First-principles data

OFR2 predicts that Mo2 N3 Zr1 [P6₃/mcm] has a D(E) averaged from about 0.4 eV below to about 0.4 eV above E_F of 0.473 states/eV per atom.
GGA-PBEsol predicts that neutral antisite Al on the Sc sublattice (Al_Sc) in Ag1 Al3 Ge2 Sc3 [P31m] (27-atom cell) has a D(E) averaged from about 0.4 eV below to about 0.4 eV above E_F of 0.495 states/eV per atom.
SG4 gives an Au substitutional on Ni (Au_Ni) in Ni1 Ru2 [Cmcm] (1 in 12) a D(E) averaged from about 0.4 eV below to about 0.4 eV above E_F of 1.119 states/eV per atom.
r2SCAN+SOC predicts that Zr4SiC2 [Cmcm] has a D(E) averaged from about 0.4 eV below to about 0.4 eV above E_F of 0.455 states/eV per atom.
r2SCAN+rVV10 predicts that the neutral Al vacancy (V_Al) (site 2 of 4) in Al4 Co1 Ti1 [Amm2] (36-atom cell) has a D(E) averaged from about 0.4 eV below to about 0.4 eV above E_F of 0.553 states/eV per atom.
OFR2 predicts that Mn substituting for Fe in EuFe4P12 [Im-3] (1 in 8) has a D(E) averaged from about 0.4 eV below to about 0.4 eV above E_F of 0.538 states/eV per atom, a DOS spin polarization near E_F of 33.77 %, a total spin moment per cell of 14 Bohr magnetons and a maximum atom-resolved spin moment of 6.173 Bohr magnetons.
GGA-PBEsol predicts that NiCu2Al2 [R-3m] has a D(E) averaged from about 0.4 eV below to about 0.4 eV above E_F of 0.582 states/eV per atom.
GGA-PBEsol gives Ca1 Cu2 Ga3 [P6/mmm] a D(E) averaged from about 0.4 eV below to about 0.4 eV above E_F of 0.258 states/eV per atom.
r²SCAN predicts that neutral interstitial Sc (Scᵢ) in As3 Sb2 Sc6 Te1 [C2/m] (36-atom cell) has a D(E) averaged from about 0.4 eV below to about 0.4 eV above E_F of 0.410 states/eV per atom.
mBEEF gives ScRh2NiB [P4/mmm] a D(E) averaged from about 0.4 eV below to about 0.4 eV above E_F of 0.171 states/eV per atom.
r2SCAN+rVV10 gives the neutral Co vacancy (V_Co) in Al5 Co1 [I4/mcm] (24-atom cell) a D(E) averaged from about 0.4 eV below to about 0.4 eV above E_F of 0.314 states/eV per atom.
HSE gives a neutral O interstitial (Oᵢ) in Al4 As1 Ga4 N7 [Cm] (32-atom cell) a D(E) averaged from about 0.4 eV below to about 0.4 eV above E_F of 0.000 states/eV per atom.
GGA-PBEsol gives Au substituting for Pt in L12 PtNi3 [Pm-3m] (1 in 8) a D(E) averaged from about 0.4 eV below to about 0.4 eV above E_F of 1.502 states/eV per atom, a DOS spin polarization near E_F of -50.52 %, a total spin moment per cell of 17.72 Bohr magnetons and a maximum atom-resolved spin moment of 0.656 Bohr magnetons.
MVS gives Al3 Co2 Pd1 [P4/mmm] a D(E) averaged from about 0.4 eV below to about 0.4 eV above E_F of 0.431 states/eV per atom.
r2SCAN+rVV10 gives AuCu I a D(E) averaged from about 0.4 eV below to about 0.4 eV above E_F of 0.280 states/eV per atom.
HSE03 gives neutral antisite In on the Mg sublattice (In_Mg) (site 2 of 2) in In6 Mg6 Sr1 [C2/m] (26-atom cell) a D(E) averaged from about 0.4 eV below to about 0.4 eV above E_F of 0.343 states/eV per atom.
HSE predicts that the neutral Se vacancy (V_Se) (site 1 of 2) in As1 Bi1 La4 Se2 [P2/m] (32-atom cell) has a D(E) averaged from about 0.4 eV below to about 0.4 eV above E_F of 0.400 states/eV per atom.
GGA-PBEsol predicts that C3 Mo1 Si1 Ti1 [P3m1] has a D(E) averaged from about 0.4 eV below to about 0.4 eV above E_F of 0.238 states/eV per atom.
OFR2 predicts that GaGe2Sb [I-42d] has a D(E) averaged from about 0.4 eV below to about 0.4 eV above E_F of 0.060 states/eV per atom.
GGA-PBEsol gives substitutional Nb (Nb_Pd) in Pd [Fm-3m] (1 in 27) a D(E) averaged from about 0.4 eV below to about 0.4 eV above E_F of 1.391 states/eV per atom.
rVV10 gives a P substitutional on S (P_S) (3-fold site) in Cr6 La1 S8 [R-3] (1 in 16) a D(E) averaged from about 0.4 eV below to about 0.4 eV above E_F of 0.437 states/eV per atom.
AM05 predicts that a neutral N-on-S antisite in Sc2NS [P63/mmc] (32-atom cell) has a D(E) averaged from about 0.4 eV below to about 0.4 eV above E_F of 0.344 states/eV per atom.
BEEF-vdW predicts that Pt2BiSbSe2 [Pm] (remark: doubtful: the average over energy may be far from the value at the Fermi level itself, and can even change the other way) has a D(E) averaged from about 0.4 eV below to about 0.4 eV above E_F of 0.454 states/eV per atom.
r²SCAN gives a Bi substitutional on Mg (Bi_Mg) in Mg1 O4 V2 [I4₁/amd] (1 in 4) (remark: not the ground state) a D(E) averaged from about 0.4 eV below to about 0.4 eV above E_F of 0.379 states/eV per atom, a DOS spin polarization near E_F of 99.95 %, a total spin moment per cell of 17 Bohr magnetons and a maximum atom-resolved spin moment of 1.815 Bohr magnetons.